{"formula": "BaSiTe3", "sg": "P-1", "case": "holes", "xc": "r2SCAN+SOC", "remark": "The undoped crystal's own electrons and holes change the coefficient by 10 μV/K or more up to 10¹⁸ per cm³ at 900 K, and the second set's often at heavier doping and lower temperature too. Those values hang on the gap, and on giving electrons and holes the same relaxation time. r2SCAN usually makes a gap too narrow. HSE06 gives these bands a gap of 1.43 eV", "S at carrier concentration 1e+18 cm⁻³ and T = 300 K [μV K⁻¹]": 507, "S at carrier concentration 1e+19 cm⁻³ and T = 300 K [μV K⁻¹]": 313, "S at carrier concentration 1e+20 cm⁻³ and T = 300 K [μV K⁻¹]": 153, "S at carrier concentration 1e+21 cm⁻³ and T = 300 K [μV K⁻¹]": 48}
{"formula": "CoCr2Se4", "sg": "C2/m", "xc": "DFT (r2SCAN)", "√⟨u_a²⟩ of Co at 298 K [Å]": 0.109, "root-mean-square displacement of cobalt atoms along b at 298 K [Å]": 0.117, "u_rms,∥c(Co, 298 K) [Å]": 0.097, "√⟨u_a²⟩ of Cr at 298 K [Å]": 0.084, "root-mean-square displacement of chromium atoms along b at 298 K [Å]": 0.079, "u_rms,∥c(Cr, 298 K) [Å]": 0.080}